Relaxed structures from a DFT study of H2 adsorbed on Ni-terminated δ-Ni2Si(100) (axes b < a < c) precovered with 11.5 H per nm²

They can include metastable forms and reference structures, such as a clean host or a free molecule. Learned potentials proposed many of the starting structures, and made any amorphous part.

A slab (H14Ni48Si24), relaxed in rev-vdW-DF2 with the first 32 atoms held:
86
Lattice="10.2355 0 0 -0.551 10.2207 0 0 0 22.5" pbc="T T F"
Ni 0.311 1.679 6
Ni 7.85 4.234 6
Ni 5.154 6.789 6
Ni 2.457 9.344 6
Ni 4.737 0.949 6.646
Ni 2.041 3.504 6.646
Ni 9.58 6.059 6.646
Ni 6.883 8.614 6.646
Si 9.008 0.055 6.872
Si 6.311 2.61 6.872
Si 3.615 5.165 6.872
Si 0.918 7.72 6.872
Si 2.542 1.332 7.232
Si -0.155 3.887 7.232
Si 7.384 6.443 7.232
Si 4.687 8.998 7.232
Ni 8.507 2.226 7.459
Ni 5.81 4.782 7.459
Ni 3.114 7.337 7.459
Ni 0.417 9.892 7.459
Ni 6.777 0.401 8.104
Ni 4.081 2.956 8.104
Ni 1.384 5.511 8.104
Ni 8.923 8.067 8.104
Ni 0.762 2.154 8.508
Ni 8.3 4.709 8.508
Ni 5.604 7.264 8.508
Ni 2.907 9.819 8.508
Ni 9.268 0.329 9.154
Ni 6.571 2.884 9.154
Ni 3.874 5.439 9.154
Ni 1.178 7.994 9.154
Si 4.998 1.216 9.319
Si 2.292 3.778 9.321
Si 9.831 6.325 9.34
Si 7.132 8.878 9.318
Si 8.768 2.494 9.725
Si 3.378 7.61 9.729
Si 0.668 10.167 9.74
Si 6.056 5.042 9.759
Ni 2.789 1.597 9.919
Ni 0.089 4.145 9.989
Ni 7.626 6.69 9.985
Ni 4.932 9.263 9.981
Ni 1.865 5.996 10.544
Ni 9.369 8.568 10.544
Ni 7.257 0.898 10.556
Ni 4.534 3.437 10.622
Ni 7.823 4.157 11.041
Ni 2.445 9.339 11.027
Ni 0.27 1.645 11.061
Ni 5.125 6.788 11.053
Ni 6.853 8.595 11.544
Ni 4.689 0.923 11.551
Ni 2.018 3.453 11.56
Ni 9.498 5.969 11.589
Si 0.901 7.708 11.88
Si 6.268 2.548 12.048
Si 3.537 5.112 12.058
Si 8.401 10.201 12.086
Si 2.515 1.291 12.224
Si -0.15 3.804 12.337
Si 7.323 6.469 12.337
Ni 5.771 4.762 12.448
Si 4.673 9.001 12.354
Ni 3.063 7.299 12.52
Ni 0.371 9.836 12.539
Ni 8.476 2.162 12.588
Ni 6.747 0.414 12.919
Ni 1.302 5.519 12.912
Ni 8.958 7.981 12.924
Ni 4.077 2.926 13.048
H -0.215 6.496 13.136
H 1.796 0.508 13.544
H 9.239 3.066 13.628
H 6.58 5.548 13.557
H 3.827 8.17 13.586
H 5.156 3.987 13.699
H 7.725 1.371 13.832
H 0.736 4.394 13.841
H 2.32 6.508 13.767
H 7.852 7.334 13.84
H -0.369 9.054 13.795
H 5.369 9.677 13.857
H 3.408 2.32 14.419
H 3.92 2.93 14.685

A slab (H14Ni48Si24), relaxed in rev-vdW-DF2 with the first 32 atoms held:
86
Lattice="10.2355 0 0 -0.551 10.2207 0 0 0 22.5" pbc="T T F"
Ni 0.311 1.679 6
Ni 7.85 4.234 6
Ni 5.154 6.789 6
Ni 2.457 9.344 6
Ni 4.737 0.949 6.646
Ni 2.041 3.504 6.646
Ni 9.58 6.059 6.646
Ni 6.883 8.614 6.646
Si 9.008 0.055 6.872
Si 6.311 2.61 6.872
Si 3.615 5.165 6.872
Si 0.918 7.72 6.872
Si 2.542 1.332 7.232
Si -0.155 3.887 7.232
Si 7.384 6.443 7.232
Si 4.687 8.998 7.232
Ni 8.507 2.226 7.459
Ni 5.81 4.782 7.459
Ni 3.114 7.337 7.459
Ni 0.417 9.892 7.459
Ni 6.777 0.401 8.104
Ni 4.081 2.956 8.104
Ni 1.384 5.511 8.104
Ni 8.923 8.067 8.104
Ni 0.762 2.154 8.508
Ni 8.3 4.709 8.508
Ni 5.604 7.264 8.508
Ni 2.907 9.819 8.508
Ni 9.268 0.329 9.154
Ni 6.571 2.884 9.154
Ni 3.874 5.439 9.154
Ni 1.178 7.994 9.154
Si 2.301 3.775 9.334
Si 9.831 6.321 9.312
Si 7.128 8.878 9.331
Si 4.999 1.223 9.373
Si 8.766 2.499 9.719
Si 3.362 7.62 9.717
Si 0.677 10.154 9.732
Si 6.055 5.035 9.777
Ni 2.791 1.583 9.955
Ni 0.104 4.146 9.973
Ni 7.618 6.689 9.982
Ni 4.926 9.272 10.008
Ni 9.4 8.537 10.549
Ni 7.221 0.935 10.568
Ni 4.521 3.42 10.592
Ni 1.873 6.01 10.565
Ni 0.292 1.656 11.017
Ni 7.922 4.196 11.039
Ni 5.06 6.812 11.025
Ni 2.407 9.293 11.062
Ni 9.573 6.042 11.536
Ni 4.672 0.901 11.647
Ni 1.994 3.457 11.566
Ni 6.82 8.514 11.567
Si 9.001 0.036 11.871
Si 6.267 2.551 12.091
Si 3.566 5.102 12.088
Si 0.856 7.669 12.085
Si 2.425 1.317 12.258
Ni 5.816 4.769 12.263
Si 7.427 6.377 12.342
Si -0.162 3.881 12.354
Si 4.636 8.967 12.355
Ni 8.471 2.175 12.535
Ni 3.057 7.292 12.6
Ni 0.354 9.838 12.566
Ni 6.852 0.269 12.928
Ni 1.385 5.493 12.925
Ni 8.833 8.093 12.935
Ni 4.054 2.951 12.989
H 4.009 1.322 13.168
H 7.338 9.066 13.156
H 6.468 5.543 13.49
H 1.732 0.537 13.586
H 9.329 2.959 13.593
H 3.92 8.089 13.642
H 7.727 1.385 13.782
H 2.295 6.515 13.841
H 8.214 6.949 13.844
H -0.385 9.05 13.817
H 0.438 4.644 13.854
H 5.255 9.784 13.868
H 4.47 3.387 14.515
H 3.667 3.15 14.577

A slab (H14Ni48Si24), relaxed in rev-vdW-DF2 with the first 32 atoms held:
86
Lattice="10.2355 0 0 -0.551 10.2207 0 0 0 22.5" pbc="T T F"
Ni 0.311 1.679 6
Ni 7.85 4.234 6
Ni 5.154 6.789 6
Ni 2.457 9.344 6
Ni 4.737 0.949 6.646
Ni 2.041 3.504 6.646
Ni 9.58 6.059 6.646
Ni 6.883 8.614 6.646
Si 9.008 0.055 6.872
Si 6.311 2.61 6.872
Si 3.615 5.165 6.872
Si 0.918 7.72 6.872
Si 2.542 1.332 7.232
Si -0.155 3.887 7.232
Si 7.384 6.443 7.232
Si 4.687 8.998 7.232
Ni 8.507 2.226 7.459
Ni 5.81 4.782 7.459
Ni 3.114 7.337 7.459
Ni 0.417 9.892 7.459
Ni 6.777 0.401 8.104
Ni 4.081 2.956 8.104
Ni 1.384 5.511 8.104
Ni 8.923 8.067 8.104
Ni 0.762 2.154 8.508
Ni 8.3 4.709 8.508
Ni 5.604 7.264 8.508
Ni 2.907 9.819 8.508
Ni 9.268 0.329 9.154
Ni 6.571 2.884 9.154
Ni 3.874 5.439 9.154
Ni 1.178 7.994 9.154
Si 9.83 6.317 9.307
Si 7.127 8.879 9.307
Si 5 1.226 9.368
Si 2.303 3.781 9.368
Si 8.777 2.495 9.718
Si 3.367 7.621 9.718
Si 0.67 10.159 9.715
Si 6.06 5.045 9.768
Ni 2.788 1.592 9.955
Ni 0.117 4.136 10.004
Ni 7.623 6.694 9.972
Ni 4.921 9.282 10.004
Ni 7.249 0.912 10.561
Ni 4.524 3.424 10.591
Ni 1.869 6.01 10.561
Ni 9.393 8.563 10.561
Ni 0.261 1.601 11.043
Ni 7.92 4.184 11.03
Ni 5.1 6.856 11.03
Ni 2.382 9.29 11.043
Ni 9.547 6.046 11.523
Ni 6.872 8.581 11.523
Ni 4.654 0.885 11.652
Ni 1.981 3.418 11.652
Si 6.284 2.57 12.005
Si 3.577 5.136 12.003
Si 0.862 7.677 12.061
Si 8.417 10.217 12.06
Si 2.435 1.219 12.219
Ni 5.818 4.789 12.24
Si -0.198 3.912 12.367
Si 7.403 6.462 12.351
Si 4.715 8.956 12.367
Ni 8.475 2.187 12.574
Ni 3.076 7.303 12.573
Ni 0.359 9.83 12.647
Ni 6.806 0.378 12.918
Ni 1.36 5.538 12.918
Ni 8.921 8.064 12.943
Ni 4.07 2.945 13.026
H 4.131 1.29 13.173
H 2.413 2.917 13.172
H 6.514 5.525 13.466
H 1.79 0.542 13.622
H 9.303 3.013 13.624
H 3.857 8.174 13.624
H 7.741 1.385 13.82
H 2.316 6.526 13.819
H 0.371 4.739 13.854
H 8.03 7.123 13.864
H -0.392 9.038 13.89
H 5.512 9.567 13.854
H 4.668 3.597 14.414
H 4.138 3.002 14.674

A slab (H14Ni48Si24), relaxed in rev-vdW-DF2 with the first 32 atoms held:
86
Lattice="10.2355 0 0 -0.551 10.2207 0 0 0 22.5" pbc="T T F"
Ni 0.311 1.679 6
Ni 7.85 4.234 6
Ni 5.154 6.789 6
Ni 2.457 9.344 6
Ni 4.737 0.949 6.646
Ni 2.041 3.504 6.646
Ni 9.58 6.059 6.646
Ni 6.883 8.614 6.646
Si 9.008 0.055 6.872
Si 6.311 2.61 6.872
Si 3.615 5.165 6.872
Si 0.918 7.72 6.872
Si 2.542 1.332 7.232
Si -0.155 3.887 7.232
Si 7.384 6.443 7.232
Si 4.687 8.998 7.232
Ni 8.507 2.226 7.459
Ni 5.81 4.782 7.459
Ni 3.114 7.337 7.459
Ni 0.417 9.892 7.459
Ni 6.777 0.401 8.104
Ni 4.081 2.956 8.104
Ni 1.384 5.511 8.104
Ni 8.923 8.067 8.104
Ni 0.762 2.154 8.508
Ni 8.3 4.709 8.508
Ni 5.604 7.264 8.508
Ni 2.907 9.819 8.508
Ni 9.268 0.329 9.154
Ni 6.571 2.884 9.154
Ni 3.874 5.439 9.154
Ni 1.178 7.994 9.154
Si 4.988 1.214 9.321
Si 2.292 3.769 9.319
Si 9.831 6.324 9.32
Si 7.134 8.879 9.319
Si 8.761 2.495 9.747
Si 6.065 5.049 9.747
Si 3.368 7.605 9.748
Si 0.671 10.16 9.748
Ni 2.782 1.585 9.974
Ni 0.085 4.141 9.974
Ni 7.624 6.696 9.974
Ni 4.927 9.251 9.974
Ni 7.241 0.892 10.538
Ni 4.545 3.446 10.538
Ni 1.848 6.001 10.538
Ni 9.387 8.556 10.538
Ni 0.275 1.642 11.053
Ni 7.814 4.196 11.054
Ni 5.119 6.751 11.053
Ni 2.421 9.306 11.055
Ni 4.685 0.894 11.539
Ni 1.989 3.45 11.536
Ni 9.528 6.004 11.537
Ni 6.832 8.559 11.536
Si 6.246 2.541 12.049
Si 3.55 5.096 12.046
Si 0.853 7.652 12.047
Si 8.391 10.207 12.046
Si 2.528 1.319 12.352
Si -0.168 3.873 12.354
Si 7.371 6.428 12.354
Si 4.675 8.983 12.352
Ni 8.462 2.18 12.532
Ni 5.766 4.735 12.532
Ni 3.07 7.289 12.529
Ni 0.372 9.846 12.529
Ni 6.767 0.389 12.896
Ni 4.069 2.945 12.896
Ni 1.373 5.5 12.896
Ni 8.912 8.055 12.896
H 1.712 0.469 13.591
H 9.258 3.018 13.595
H 6.56 5.574 13.595
H 3.87 8.123 13.591
H 7.718 1.393 13.784
H 3.198 2.033 13.844
H 5.021 3.95 13.784
H 0.506 4.584 13.845
H 2.326 6.505 13.782
H 8.044 7.14 13.845
H -0.371 9.061 13.782
H 5.351 9.691 13.844
H 2.714 9.616 15.701
H 3.231 10.161 15.722
